Calculated properties

| formula | space group | case | functional | remark | result |
|---|---|---|---|---|---|
| PdNiSn2 | P-3m1 | - | MACE-MPA-0 (machine-learned potential) | - | arithmetic mean of the Voigt and Reuss shear moduli 35.11 GPa; polycrystalline Young's modulus (Hill) 93.55 GPa; stiffness matrix element C11 125.2 GPa; stiffness matrix element C12 83.37 GPa; stiffness matrix element C13 66.80 GPa; stiffness matrix element C33 152.8 GPa |
| tetragonal MgY2Al | P4/mmm | Sn substituting for Al (Sn_Al), sublattice concentration 1/8 | SG4 | doubtful: it includes the strain energy of another functional's geometry | substitution energy -1.00 eV |
| β-molybdenum digermanide | I4/mmm | Ag substituting for Ge (Ag_Ge), sublattice concentration 1/18 | DFT (PBEsol) | - | density of states within about 0.4 eV of the Fermi energy 0.375 states/eV per atom |
| orthorhombic ordered Ga0.625Al0.375Sb | Cmm2 | Se substituting for Sb (Se_Sb) (next to 3 Al and 1 Ga), sublattice concentration 1/16 | r2SCAN meta-GGA | - | lattice parameter a 8.693 Å; lattice parameter b 8.729 Å; unit-cell edge length c 12.21 Å; ⟨d⟩ from the doped site to its 4 NNs 2.612 Å; volumetric strain based on volume per atom -0.426 % |
| Al3As2Sb | Pm | neutral Sb-on-As antisite (site 3 of 4), 48-atom cell | r²SCANh | - | theoretical widest DOS gap near the Fermi level E_F 1.695 eV; theoretical energy gap between occupied and unoccupied states 1.695 eV |
| tetragonal Mn2AlZn | P4/mmm | - | optB86b-vdW | - | magnetic moment per atom 1.33 μB/atom |
| hexagonal PdAuAg6 | P-6m2 | neutral antisite Au on the Ag sublattice (Au_Ag) (site 1 of 2), 24-atom host supercell | HISS | - | density of states within about 0.4 eV of the Fermi energy 0.225 states/eV per atom |
| monoclinic Ge5Si2C | Pm | neutral antisite Ge on the C sublattice (Ge_C), 32-site supercell, all Δμ = 0 relative to the elemental phases | DFT (PBEsol) | - | energy of formation -2.36 eV |